Computed values

(0001) face of ruthenium with 25% of its hcp hollows filled by oxygen in a 2×2 superstructure, intact adsorbed SiMe3F, adsorbed at an areal density of 0.99/nm² | r2SCAN on r2SCAN+rVV10 geometries | work function with the adsorbate 4.22 eV